We ran PBEsol on BaNbP2 (No. 166) and found that its θ_D from elastic constants is 362.2 K.

We ran PBEsol on Ni4IrCu2 (No. 12) and found that its θ_D from elastic constants is 426.2 K.

We ran PBEsol on LaPdAl (No. 12) and found that its θ_D from elastic constants is 260.9 K.

When MgSc2O (No. 166) is calculated with HSE12, the θ_D from elastic constants is 520.8 K.

We ran r2SCAN on HfMnIr2 (Fm-3m) and found that its θ_D from elastic constants is 275.0 K.

We ran PBEsol on MnCoF6 (No. 148) and found that its θ_D from elastic constants is 442.1 K.

When TaCoPtAl5 (No. 25) is calculated with r2SCAN, the θ_D from elastic constants is 440.6 K.

We ran optB86b-vdW on Ti3Si (Fm-3m) and found that its θ_D from elastic constants is 379.1 K.